{"formula": "cyclo[C(CH2CH3)CH2CH2CHCHCH] adsorbed on Ru(10-11)", "xc": "r2SCAN+rVV10//rev-vdW-DF2", "remark": "the same calculation in rev-vdW-DF2 missed its lab check", "binding energy to the surface (negative if bound) [eV]": -3.28, "formation energy referenced to gas-phase CH4 and H2 [eV]": 5.36}
{"formula": "H2O on hydroxylated monoclinic HfO2(001) with 7.6 bridging OH per nm²", "case": "molecularly adsorbed at 0.95 per nm²", "xc": "HSE06-D3//r2SCAN+rVV10", "remark": "not checked against measurements", "ΔE_ads (negative means binding) [eV]": -0.88}
{"formula": "SiH(NMe2)3 adsorbed on amorphous InGaZnO4 with 6.9 OH per nm²", "case": "molecularly adsorbed at 0.86 per nm²", "xc": "RPBE-D3//r2SCAN+rVV10", "remark": "not checked against measurements; one small patch, and a learned potential made the glass; the surface is metastable, as it has a lower form; at best metastable, as a reacted form is lower in r2SCAN+rVV10", "ΔE_ads (negative means binding) [eV]": -0.98}
{"formula": "phenol adsorbed on Si(100)-(2×1), with one H on each dimer atom", "case": "coverage 0.85 per nm², intact", "xc": "ωB97M-V//r2SCAN+rVV10", "remark": "not checked against measurements", "ΔE_ads (negative means binding) [eV]": -0.41}
{"formula": "AlMe3 adsorbed on the bare (110) surface of GaSb", "case": "molecularly adsorbed at 0.63 per nm²", "xc": "ωB97M-V//r2SCAN+rVV10", "remark": "the same calculation in r2SCAN+rVV10 missed its lab check; counts from the monomer, though the vapour can be largely dimers", "ΔE_ads (negative means binding) [eV]": -1.06}
{"formula": "AlF2I adsorbed on Al/Rh-terminated RhAl(110)", "xc": "rev-vdW-DF2", "remark": "this method missed its lab check; a pose with a barely broken bond is lower; some starts fell apart, so it may be short-lived", "binding energy to the surface (negative if bound) [eV]": -2.04, "energy of formation from Al(s), HF(g), HI(g) and H2(g) [eV]": -5.42}
{"formula": "SiHCl3 adsorbate on a bare α-Al2O3(0001) slab", "case": "molecularly adsorbed at 0.73 per nm²", "xc": "rev-vdW-DF2//r2SCAN+rVV10", "remark": "not checked against measurements; at best metastable, as a reacted form is lower in r2SCAN+rVV10; a bond of the surface opens", "ΔE_ads (negative means binding) [eV]": -1.23}
{"formula": "H2 adsorbed on Ni/Si-terminated NiSi(111) precovered with 2.6 Si per nm²", "case": "1.16 nm² cell", "xc": "optB88-vdW//rev-vdW-DF2", "remark": "the same calculation in rev-vdW-DF2 missed its lab check on clean surfaces", "binding energy to the surface (negative if bound) [eV]": -0.08, "ΔΔE_ads vs. clean surface (positive = weaker binding) [eV]": 0.01}
{"formula": "SiClI3 adsorbed on Si-terminated TiSi(210) (axes b < c < a)", "xc": "r2SCAN+rVV10//rev-vdW-DF2", "remark": "the same calculation in rev-vdW-DF2 missed its lab check; an adsorbate has partly split; some starts fell apart, so it may be short-lived", "binding energy to the surface (negative if bound) [eV]": -2.14, "ΔE_form (ref. HCl(g), SiH4(g), HI(g), H2(g)) [eV]": -5.00}
{"formula": "SiMe3(NMe2) adsorbed on amorphous Si3N4 with 4.3 NH2 and 4.3 NH per nm²", "case": "molecularly adsorbed at 0.86 per nm²", "xc": "RPA+rSE@PBEsol//r2SCAN+rVV10", "remark": "not checked against measurements; one small patch, and a learned potential made the glass; the surface is metastable, as it has a lower form", "ΔE_ads (negative means binding) [eV]": -0.64}
{"formula": "SiF2 on Si-terminated RhSi(011) (MnP prototype, axes b < a < c)", "xc": "RPBE//rev-vdW-DF2", "remark": "the same calculation in rev-vdW-DF2 missed its lab check", "binding energy to the surface (negative if bound) [eV]": -1.94, "formation energy relative to HF(g), SiH4(g) and H2(g) [eV]": -2.82}
{"formula": "Al(CH3CH(CH2)CH3)2Cl adsorbed on Al-terminated RuAl(100)", "xc": "optB88-vdW//rev-vdW-DF2", "remark": "the same calculation in rev-vdW-DF2 missed its lab check", "binding energy to the surface (negative if bound) [eV]": -2.12, "energy of formation from Al(s), CH4(g), HCl(g) and H2(g) [eV]": 1.65}